{"compound": "NiPd3Se8", "space_group": "C2/m", "method": "r²SCAN+rVV10", "bulk modulus [GPa]": 63}
{"compound": "cubic CuPt6Fe", "space_group": "Fm-3m", "method": "r²SCAN", "bulk modulus [GPa]": 246}
{"compound": "Mn3P", "space_group": "Cmcm", "method": "r²SCAN", "bulk modulus [GPa]": 103}
{"compound": "Cs2HgPdCl6", "space_group": "I4/mmm", "method": "r²SCAN+rVV10", "bulk modulus [GPa]": 22}
{"compound": "tetragonal SnGa4Sb2Te", "space_group": "I-42m", "method": "r²SCAN+rVV10", "bulk modulus [GPa]": 51}
{"compound": "rhombohedral lithium bifluoride", "space_group": "R-3m", "method": "r²SCAN", "bulk modulus [GPa]": 56}
{"compound": "sarcopside iron(II) phosphate", "method": "r²SCAN+U", "bulk modulus [GPa]": 98}
{"compound": "ScMg2CSb", "space_group": "P4/mmm", "method": "r²SCAN", "bulk modulus [GPa]": 89}
{"compound": "triclinic Er2(C2O4)(HPO3)2·4H2O", "space_group": "P-1", "method": "r²SCAN", "bulk modulus [GPa]": 52}
{"compound": "tetragonal CoYBN", "space_group": "P4/nmm", "method": "r²SCAN", "bulk modulus [GPa]": 207}
{"compound": "monoclinic C5H8BrCuF2NO2", "space_group": "P2_1/m", "method": "r²SCAN+rVV10", "bulk modulus [GPa]": 25}
{"compound": "tetragonal GaZnLa2", "space_group": "P4/mmm", "method": "r²SCAN", "bulk modulus [GPa]": 51}